Simulation summary

* a free-standing (011) film of 8 cation layers cut from monoclinic (P21/c) Hf0.5Zr0.5O2, Hf and Zr in alternate planes, with 1 H2O taken up on each face per 38 Å² cell: r2SCAN+rVV10 (remark: not checked against measurements) mean metal–ligand bond distance ⟨d⟩ in metal layer 1 numbered from the surface and averaged over the two faces 2.091 Å, mean metal–ligand bond distance ⟨d⟩ in metal layer 2 numbered from the surface and averaged over the two faces 2.132 Å, mean metal–ligand bond distance ⟨d⟩ in metal layer 3 numbered from the surface and averaged over the two faces 2.131 Å, mean metal–ligand bond distance ⟨d⟩ in metal layer 4 numbered from the surface and averaged over the two faces 2.132 Å
* vacuum-separated ZrO2 (112) slab containing 12 cation planes and constructed from the tetragonal structure (space group P42/nmc), indexed with a = 3.6 Å, b = 3.6 Å, c = 5.2 Å, no adsorbates: r2SCAN+rVV10 (remark: not checked against measurements) mean metal–ligand bond distance ⟨d⟩ in metal layer 1 numbered from the surface and averaged over the two faces 2.090 Å, mean metal–ligand bond distance ⟨d⟩ in metal layer 2 numbered from the surface and averaged over the two faces 2.116 Å, mean metal–ligand bond distance ⟨d⟩ in metal layer 3 numbered from the surface and averaged over the two faces 2.167 Å, mean metal–ligand bond distance ⟨d⟩ in metal layer 4 numbered from the surface and averaged over the two faces 2.141 Å, mean metal–ligand bond distance ⟨d⟩ in metal layer 5 numbered from the surface and averaged over the two faces 2.163 Å, mean metal–ligand bond distance ⟨d⟩ in metal layer 6 numbered from the surface and averaged over the two faces 2.155 Å